At the HISS level, Ag substituting for Ni in WCo2Ni in P4/mmm (1 in 8) (remark: doubtful: the average over energy may be far from the value at the Fermi level itself, and can even change the other way) shows a density of states within about 0.4 eV of the Fermi energy of 0.445 states/eV per atom.